- a-InGaZnO4 terminated by OH at an areal density of 6.9 nm⁻², band of the O-H stretch of OH bonded to two Zn (the lower in wavenumber of 2 such; one mode per cell), cell area 1.2 nm²: r2SCAN+rVV10 (remark: not checked against measurements; one small patch, and a learned potential made the glass) integrated IR absorption intensity per cell, polarised along the surface normal 13 km/mol
- amorphous Si3N4 with surface densities of 4.3 NH2 and 4.3 NH per nm², tricarbonyl(cycloheptatriene)molybdenum adsorbed on a full inhibitor layer of butanal (bound by butanal → C4H8O*; 0.9 per nm²), 1.16 nm² surface unit cell, gas-phase pressure of 10 Pa: transition-state theory on rev-vdW-DF2//r2SCAN+rVV10 (remark: not checked against measurements; one patch of a glass that a learned potential made; the slab has a lower form; with estimated vibrations) log10 of the equilibrium fractional coverage of the molecular (non-dissociated) precursor state at 250 °C, ignoring its reactions -7.0
- amorphous HfO2 with 6.7 OH per nm², reaction [C6H5N]H* + HfCp(NMe2)3 → [C6H5N]Hf(C5H5)(NMe2)2* + HNMe2 (HfCp(NMe2)3 = (cyclopentadienyl)tris(dimethylamido)hafnium) at a full inhibitor layer of aniline (bound by aniline + OH* → C6H6N* + H2O; 4.2 per nm²), less one molecule per cell,, 1.19 nm² cell: rev-vdW-DF2//r2SCAN+rVV10 (remark: not checked against measurements; one patch of a glass that a learned potential made; the separated products may be too high) overall energy change of reaction from isolated reactants to isolated products 0.28 eV
- reactant complex of the gas-phase oxidative addition Rh(EtCp) + SiH2Cl2 → Rh(SiH2Cl)(EtCp)Cl, triplet multiplicity: PBE0-D3(BJ)//ωB97X-D3(BJ) (remark: not checked against measurements) relative enthalpy ΔH at 298 K (isolated reactants taken as zero) -149.7 kJ mol⁻¹
- Br2 adsorbed on bare NiAl(110), coverage 1.08 per nm², reacted: split into 2 × Br (on Al and Ni), 1 Br-Br bond opened: r2SCAN+rVV10 net Bader charge on the adsorbate's original atoms -1.23 e, ΔΦ_ads -0.24 eV
- the gas-phase dissociation NbOCl2⁻ → NbCl2 + O⁻: ωB97M-V//ωB97X-D3(BJ) (remark: not checked against measurements; a ground state's spin is unsure) reaction energy for dissociation at 0 K 7.91 eV
- clean (0001) surface of ruthenium, surface Ru atom (bonded to 9 Ru, and to C of the adsorbate; level with the adsorbate-free surface's top heavy atom; one of 3 alike) beside reacted AlMe2Cl (split into CH3Al (on Ru), CH3 (on Ru) and Cl (on Ru)), surface coverage 0.99 nm⁻²: r2SCAN ΔSCF on r2SCAN+rVV10 geometries (remark: its lab check passed, but had no case like this; other products may be lower) Ru 3d5/2 core-level binding energy (CLBE, Fermi-level reference, aligned to one measured peak) 279.78 eV, ΔE_B(Ru 3d5/2) relative to the substrate line -0.21 eV, Ru 3d5/2 XPS shift due to initial-state effects, measured from the substrate's own peak -0.16 eV, Ru 3d5/2 final-state shift vs. the substrate line -0.05 eV
- Pt [Fm-3m], S adatom on the (111) surface, S in a mid-terrace fcc site on unreconstructed vicinal (332), coordinated to 3 terrace Pt, close-packed B-type steps (triangular microfacet), terrace width 12.8 Å, one S per 8.3 Å of step: PBEsol Δz above the unrelaxed top layer of the terrace 1.56 Å, d_min(S-Pt) 2.25 Å